## Si2N2O in Cmc21, Zn on Si's site, charge +1, spin 3/2, about C1 symmetry
PBEsol on HSE06 geometries results
remark: not fully relaxed
net spin on all the N atoms: 2.51 electrons
net spin on all the O atoms: 0.36 electrons
net spin on all the Si atoms: 0.03 electrons
net spin on all the Zn atoms: 0.10 electrons

## beta-Si₃N₄, Y substituting for Si (Y_{Si}), charge state 0, total spin 1/2, point group approx. Cs
PBEsol on HSE06 geometries results
net spin on all the N atoms: 0.99 electrons
net spin on all the Si atoms: 0.01 electrons
net spin on all the Y atoms: 0.00 electrons

## diamond cubic Si in Fd-3m, N on Si's site next to Sn on Si's site, charge 0, spin 1/2, about C3v symmetry
hybrid DFT (HSE06) results
net spin on all the N atoms: 0.12 electrons
net spin on all the Si atoms: 0.52 electrons
net spin on all the Sn atoms: 0.36 electrons

## m-ZrO₂, N substituting for O (N_{O}), charge state 0, total spin 1/2, O site with CN = 3 (avg. O–Zr 2.09 Å), point group ≈ C1
hybrid DFT (HSE06) results
remark: this charge is never the stable one
net spin on all the N atoms: 0.85 electrons
net spin on all the O atoms: 0.15 electrons
net spin on all the Zr atoms: 0.00 electrons